Simulation summary

According to r2SCAN, S_O (3-fold site) in rhombohedral NaRuBi2O6 in R3 (substituted fraction x = 1/18) has a density of states within about 0.4 eV of the Fermi level of 0.474 states/eV per atom.
According to PBEsol, rhombohedral Ni3Cu (11-20) in R-3m (slab thickness = 3.7 Å) has a density of states within about 0.2 eV of the Fermi level of 1.481 states/eV per atom, a spin polarisation near the Fermi level of -73.70 % and a largest spin moment on one atom of 0.804 μB.